| Compound | Symmetry | Method | Median optical transition energy E_med [eV] |
|---|---|---|---|
| cinnabar-type mercury selenide | P3221, #154 | r2SCAN+rVV10 | 3.695 |